TlCaVCl6 (P312, #149)
functional: r2SCAN+U+rVV10
quadrupole coupling size (Cl): 17.3 MHz
highest NQR line (Cl): 9.05 MHz

wurtzite BeSe (P63mc, #186)
functional: r2SCAN
mean electron mass: 0.40 electron masses